compound  space group  case  method  remark  substitution energy [eV]
orthorhombic ordered Cd$_{0.25}$Hg$_{0.75}$S$_{0.25}$Te$_{0.75}$  Amm2  In at the Cd position (InCd), 1 in 4  DFT-PBEsol  -  0.5
triclinic Zn$_7$S$_5$Te$_2$  P1  P at the S position (PS) (site 3 of 5), 1 in 10  mBEEF  doubtful: it includes the strain energy of another functional's geometry  2.0
trigonal Hf$_2$TaS$_5$Te  P3m1  P at the S position (PS) (site 4 of 5), 1 in 20  r2SCAN+D3(BJ)  -  2.7
trigonal ordered Ta$_{0.75}$Nb$_{0.25}$W$_2$  P3m1  Mn at the Ta position (MnTa) (next to 3 Nb and 5 W), 1 in 12  MACE-MPA-0 (machine-learned potential)  -  0.5
rhombohedral BiNiF$_6$  R$\bar{3}$  Cd at the Ni position (CdNi), 1 in 4  r2SCAN+rVV10  doubtful: the cells may differ in a second way, such as a distortion that only some of them made, so their differences needn't come from the stated change  -0.2
trigonal ordered HfS$_{1.5}$Se$_{0.5}$  P3m1  As at the S position (AsS) (site 1 of 3), 1 in 12  r2SCAN+D3(BJ)  -  3.1
tetragonal Ti$_4$AuZn  P4/mmm  Zr at the Ti position (ZrTi) (next to 8 Ti and 4 Zn), 1 in 16  PET-OMAD-S (machine-learned potential)  -  0.1
YInO3  P63cm  Pt substituting for In, 1 in 6  DFT-r2SCAN  -  4.5
Sc8As3SeS4  R-3m  Te substituting for S (site 1 of 2), 1 in 8  PET-MAD-S 1.6 (machine-learned potential)  -  2.2
orthorhombic La$_2$Ag$_4$ZnAl$_3$  C222  Si at the Al position (SiAl) (4-fold site), 1 in 9  DFT-PBEsol  -  -0.2
rhombohedral Ca$_3$Ir$_2$Ga  R$\bar{3}$c  Li at the Ga position (LiGa), 1 in 4  DFT-r2SCAN  -  1.8
rhombohedral LaAlO$_3$  R$\bar{3}$c  Zn at the Al position (ZnAl), 1 in 14  DFT-r2SCAN  -  6.7
tetragonal ordered Cs$_{0.5}$Rb$_{0.5}$NaS  P4mm  Cd at the Na position (CdNa), 1 in 8  mBEEF  doubtful: it includes the strain energy of another functional's geometry  2.4
Zn4S2SeTe  Pm  P substituting for S (site 1 of 2), under -2.4% of biaxial strain in the (001) plane ({10-10} on the underlying hexagonal axes), 1 in 8  DFT-r2SCAN  doubtful: it includes the strain energy of another functional's geometry  1.9
Na3VO3S  R3c  Cl substituting for S, 1 in 4  WC  doubtful: it includes the strain energy of another functional's geometry  0.3
trigonal ZrIrP  P31m  Ru at the Ir position (RuIr), 1 in 9  optB88-vdW  doubtful: it includes the strain energy of another functional's geometry  -0.2
cubic Mg$_2$Rh$_6$C  Fm$\bar{3}$m  P at the C position (PC), 1 in 4  DFT-r2SCAN  -  -1.3
monoclinic HfSe$_3$  P2$_1$/m  Cd at the Se position (CdSe) (site 2 of 3), 1 in 24  rVV10  -  0.1
monoclinic In$_4$GaAlSb$_6$  C2  Tl at the In position (TlIn) (site 1 of 4), 1 in 12  DFT-HSE06  doubtful: it includes the strain energy of another functional's geometry  0.3
face-centered cubic Rh  -  Co at a substitutional site (CoRh), 1 in 27  DFT (LDA)  doubtful: it includes the strain energy of another functional's geometry  0.4
tetragonal Mg$_2$NbRh$_4$In  P4/mmm  Al at the In position (AlIn), 1 in 4  DFT-HSE06  -  -1.0
trigonal Ba$_3$SrPt$_2$O$_9$  P$\bar{3}$m1  K at the Ba position (KBa) (9-fold site), 1 in 6  BEEF-vdW  doubtful: it includes the strain energy of another functional's geometry  3.8
tetragonal ordered Hg0.5Zn0.5Se  P-4m2  B substituting for Zn, 1 in 8  r2SCAN+SOC  doubtful: it includes the strain energy of another functional's geometry  3.2
tetragonal SrHg$_2$In$_2$  I4/mmm  Cd at the In position (CdIn), 1 in 10  DFT-PBEsol  -  0.1
epsilon-Fe$_3$Ge  -  Cu at the Ge position (CuGe), 1 in 6  MACE-MPA-0 (machine-learned potential)  -  0.8
chalcopyrite MgSiAs$_2$  I$\bar{4}$2d  Au at the Si position (AuSi), 1 in 8  DFT-r2SCAN  -  2.5
α-Ti$_3$C$_2$Si  -  Zn at the Ti position (ZnTi) (6-fold site), 1 in 24  r2SCAN+D3(BJ)-ATM  -  5.3
orthorhombic Sr$_2$La$_2$O$_5$  Cmce  Hf at the La position (HfLa), 1 in 8  DFT-PBEsol  -  1.6
orthorhombic Sr$_3$Pd  Cmcm  Hf at the Sr position (HfSr) (14-fold site), 1 in 18  optB88-vdW  doubtful: it includes the strain energy of another functional's geometry  1.8
tetragonal PtPdAgAl  P4mm  Ge at the Al position (GeAl), 1 in 8  MS-PBEl  doubtful: it includes the strain energy of another functional's geometry  1.5
hexagonal Zr$_3$Ti$_3$Ge$_2$P  P$\bar{6}$2m  W at the Ti position (WTi), 1 in 9  TM  doubtful: it includes the strain energy of another functional's geometry  1.2
cubic La$_2$Zr$_2$O$_7$  Fd$\bar{3}$m  Lu at the La position (LuLa), 1 in 8  DFT-r2SCAN  -  0.4